DFT results

m-HfO2, In_Hf-v_O pair, charge 0, spin 1/2, on the O site with 3 Hf at a mean 2.08 Å, about C1 symmetry, nucleus: O with 2 Hf at 2.01 to 2.09 Å and 1 In at 2.12 Å, 2.12 Å from the atom with the most spin by HSE06 hybrid DFT (remark: this charge is never the stable one) → isotropic hyperfine parameter a for ¹⁷O -41.7 MHz, ¹⁷O dipolar hyperfine coupling T (A∥ = a_iso + 2T) -6.74 MHz, e²qQ/h for ¹⁷O -2.65 MHz, asymmetry parameter η 0.44, Voronoi atomic spin population ρ 0.052 electrons, local s-channel spin population (PAW-sphere projection) 0.005 electrons
SiClI3 adsorbed on Si-terminated ZrSi2(021) (axes c < a < b) by rev-vdW-DF2 (remark: some starts fell apart, so it may be short-lived) → change in zero-point vibrational energy (ZPVE) upon adsorption -0.01 eV, Bader charge on the adsorbate (net) -0.35 e, work function shift on adsorption at 1 adsorbate per 0.92 nm² -0.30 eV, maximum harmonic vibrational wavenumber of the adsorbate 503 cm⁻¹
near-interface C dangling bond with three Si back-bonds at SiO2 on both polar faces of 4H-SiC, in model 2, 0.8 Å into the 4H-SiC from interface 2, the C face, (000-1), of 4H-SiC against SiO2, total charge 0, reaction: C• + H2 → C-H + H by r2SCAN+rVV10 (remark: one path at one site in one model; the same calculation in HSE06 missed its lab check) → forward activation energy 0.79 eV, energy of the transition state relative to the final state 0.62 eV, ΔE = E_final − E_initial 0.17 eV
NiAl [Pm-3m], point defect Ge_Ni by LAK + defect scattering theory (remark: not checked against measurements) → specific residual resistivity (dilute limit) 4.51 μΩ cm per at.%
decomposition of surface-bound CH2NH2 to surface-bound CH2 and NH2 on silicon-terminated NbSi2(10-12) by optB88-vdW//rev-vdW-DF2 (remark: not checked against measurements) → reaction energy relative to isolated adsorbed species, without coadsorbate interactions -0.93 eV
bond cleavage in gaseous CoCl2(NH2)⁻ yielding CoCl(NH2)⁻ and a neutral Cl atom by ωB97M-V//ωB97X-D3(BJ) (remark: not checked against measurements) → reaction energy for dissociation at 0 K 4.01 eV
CHOH* dissociation to COH* + H* on Si-terminated PtSi(011) (cell axes ordered b < a < c) by rev-vdW-DF2 (remark: this method missed its lab check) → activation barrier relative to the adsorbed reactant 1.51 eV
O vacancy filled by one H in amorphous Ga2O3, site average by DD-PBE0 (remark: a learned potential made the glass; not checked against measurements) → lowest activation energy for one-step transfer of H from metal to oxygen forming OH, charge +1 1.43 eV, lowest E_m for one H jump from metal to metal, charge +1 1.66 eV
clean tungsten (110) surface, ordered monolayer of the thiol C6H6S (R-SH → RS* + ½ H2, R = phenyl), 4.72 molecules/nm², 2 per cell by r2SCAN+rVV10 on rev-vdW-DF2 geometries (remark: this kind of calculation missed its lab check; such changes were mostly too negative) → work function difference (coated minus uncoated) -2.15 eV
reaction Ti(CH3)Cl3* + Si* → Ti(CH3)Cl2* + SiCl* on Si-terminated C49-TiSi2(021) (axes a < c < b) by r2SCAN+rVV10//rev-vdW-DF2 (remark: this method puts whole depositions too far uphill; the surface itself rearranges) → reaction energy relative to isolated adsorbed species, without coadsorbate interactions -1.39 eV
low-density amorphous InGaZnO4 (5.53 g/cm³), O atom (bonded to 1 In and 2 Ga; 3.46 Å from the defect) at an O vacancy (charge 0; the missing O was bonded to 2 In and 1 Ga; nearest metals In at 1.9 Å, In at 2.0 Å, Ga at 2.9 Å, Zn at 3.9 Å and Zn at 4.0 Å) by LAK on r2SCAN geometries (remark: such values missed their lab check; a learned potential made the glass) → oxygen-17 quadrupolar coupling C_Q 3.85 MHz
H-covered Ir(100) at a coverage of 13.6 H atoms/nm², starting from the clean surface, cell area 1.18 nm² by r2SCAN+rVV10 (remark: from a provisional projection) → average ICOHP of the H-Ir bonds for added H coordinated to 2 Ir -2.22 eV, ICOBI_avg (H–Ir) for added H with 2 H–Ir bonds 0.32
the gas-phase oxidative addition PtCl2(CO)2 + N2H4 → Pt(NH2)2Cl2(CO)2 by ωB97X-D3(BJ) → net charge on the Pt atom in reactant 1 by Hirshfeld partitioning 0.33 e, length of the N-N bond of the second reactant that undergoes reaction 1.42 Å, second-reactant N–N Mayer bond order for the bond that reacts 1.08, partial atomic charge (Hirshfeld) on the reacting nitrogen of the second reactant -0.23 e
freestanding Hf0.5Zr0.5O2 membrane with (001) faces and 3 cation layers, derived from the polar oIII polymorph (Pca2_1), P ∥ c, alternating Hf/Zr planes, 2 H2O(ads) per face and 1 H⁺ moved (P+ face → P− face) per 26 Å² by one-shot HSE06 on r2SCAN+rVV10 orbitals and geometries (remark: not checked against measurements; sensitive to the arrangement of H; the k-mesh can miss a band edge) → depth of the bulk conduction band minimum below the vacuum level of the positive polar face 1.07 eV, electron affinity χ of the negatively poled surface, referenced to the bulk conduction band minimum 0.61 eV
vapor-phase conversion of TiCl4 and AlH3 into TiHCl3 and AlH2Cl by exchange of ligands by collision-limit rate theory on CCSD(T)//ωB97X-D3(BJ) (remark: not checked against measurements; no saddle was found, and the real rate may be far lower) → upper limit to log₁₀ k at 100 °C (high-pressure limit, k in cm³ molecule⁻¹ s⁻¹) -9.6, upper limit to log₁₀ k at 200 °C (high-pressure limit, k in cm³ molecule⁻¹ s⁻¹) -9.4, upper limit to log₁₀ k at 300 °C (high-pressure limit, k in cm³ molecule⁻¹ s⁻¹) -9.4, upper limit to log₁₀ k at 400 °C (high-pressure limit, k in cm³ molecule⁻¹ s⁻¹) -9.3
gas-phase reaction Zr(OMe)4(OMe2) → Zr(OMe)4 + Me2O by a collision-limit estimate on ωB97M-V//PBE0-D3(BJ) (remark: not checked against measurements) → log10 of an upper bound on the high-pressure rate constant in s⁻¹ at 200 °C 12.1, log10 of an upper bound on the high-pressure rate constant in s⁻¹ at 300 °C 13.0